Simulation summary

Nb₂IrPtSi₂ in Pmc2₁, SL with (m, n) = (1, 1)
functional: HSE12
theoretical Eg: 0.00 eV

D022 VPd3 in I4/mmm
functional: BEEF-vdW
near-Fermi-level density of states (DOS, window half-width ≈ 0.4 eV): 0.930 states/eV per atom
electron spin polarization in an energy window around EF: 30.43 %
highest spin moment of any atom: 0.692 Bohr magnetons

molybdenum dinitride in P6̄m2
functional: SCAN
volume per atom: 9.4 Å³/atom

TaSi2 in Pnma
functional: LAK
near-Fermi-level density of states (DOS, window half-width ≈ 0.4 eV): 0.343 states/eV per atom

BaZnBiH in P3m1
functional: DFT-PBEsol
formation energy: -0.61 eV/atom

bcc gold
functional: sX-LDA
theoretical Eg: 0.00 eV
experiment: Au (phase not stated): band gap 0 eV (a metal, no gap)

sodium germanate in Cmc2₁
functional: SOGGA
harmonic mean of the directional hole effective masses: 3.294 m_e

LaRh2Si2N in I4/mmm
functional: SevenNet-l3i5 (machine-learned potential)
bulk elastic modulus: 170 GPa

MoWCoNi in P4/nmm, SL with (m, n) = (1, 1)
functional: SCAN+rVV10
net magnetic moment μ: 0.23 μB/atom

Hf₂ZrGeN₄O₂ in P4mm, SL with (m, n) = (2, 2)
functional: DFT-PBEsol
volume per atom: 16.3 Å³/atom

Hf₂InN in R3̄m
functional: MACE-MPA-0 (machine-learned potential)
volume per atom: 16.8 Å³/atom

Ta2Al3 in C2/m
functional: AM05
remark: doubtful: it includes the strain energy of another functional's geometry
formation energy: -0.22 eV/atom
experiment: Ta2Al3 (phase not stated): formation enthalpy -94.6 kJ/mol (298 K, Knudsen effusion mass spectrometry)